DFT results

The reaction O-H* + V(NMe2)4 → O-V(NMe2)3* + HNMe2 (first ligand exchange) on α-cristobalite SiO2(101) with 4.9 single silanols per nm² (1.63 nm² cell) was studied in rev-vdW-DF2//r²SCAN+rVV10 (remark: r2SCAN+rVV10 missed its lab check on barriers; a lower path may exist), where its activation energy with respect to the adsorbed reactant equals 0.07 eV, its transition-state energy relative to the separated reactants equals -0.80 eV, its activation energy of the reverse reaction starting from the adsorbed products equals 0.30 eV and its effective energy barrier including the desorption step (largest climb from any state to any later state) equals 0.16 eV.